Calculations on amorphous Al0.55La0.29Nb0.16Ox with r2SCAN+rVV10 (remark: a learned potential made the glass; this method failed its lab check; its conductivities tend to be low) yield a Allen-Feldman thermal conductivity (100 K) of 0.411 W/(m K), a Allen-Feldman thermal conductivity (150 K) of 0.584 W/(m K), a Allen-Feldman thermal conductivity (200 K) of 0.710 W/(m K), a Allen-Feldman thermal conductivity (250 K) of 0.803 W/(m K), a Allen-Feldman thermal conductivity (400 K) of 0.955 W/(m K) and a Allen-Feldman thermal conductivity (500 K) of 1.00 W/(m K).

With r2SCAN+rVV10, we obtain for amorphous silicon barium oxynitride (Si0.65Ba0.35O0.582N0.712) (remark: a learned potential made the glass; this method failed its lab check; its conductivities tend to be low) a Allen-Feldman thermal conductivity (100 K) of 0.289 W/(m K), a Allen-Feldman thermal conductivity (150 K) of 0.398 W/(m K), a Allen-Feldman thermal conductivity (200 K) of 0.479 W/(m K), a Allen-Feldman thermal conductivity (250 K) of 0.538 W/(m K), a Allen-Feldman thermal conductivity (400 K) of 0.643 W/(m K) and a Allen-Feldman thermal conductivity (500 K) of 0.680 W/(m K).